Simulation summary

| Formula | Case | Method | Remark | Energy barrier for the molecule to penetrate the adlayer, relative to the gas phase [eV] |
|---|---|---|---|---|
| IrCl3 adsorbed on Si-terminated IrSi(011) (b < a < c) precovered with 7.6 Cl nm⁻² | slab area 1.57 × 10⁻¹⁴ cm² per cell | RPBE//rev-vdW-DF2 | a rough estimate, and no saddle; the path's top lies elsewhere | 2.88 |
| Si3H8* on Ni/Si-terminated NiSi(111) bearing 1.9 pre-adsorbed N,N′-dimethylacetamidinate (Me-amd) ligands per nm² | 1.54 nm² cell, Me-amd: N,N'-dimethylacetamidinate | RPBE//rev-vdW-DF2 | the search may have missed a lower arrangement of the layer; a rough estimate, and no saddle | -0.04 |
| TiCl4 adsorbed on Al-terminated Al3Ti(110) precovered with 3.6 CH3CH(CH2)CH3 per nm² | 1.4 nm² cell | rev-vdW-DF2 | a rough estimate, and no saddle | 0.47 |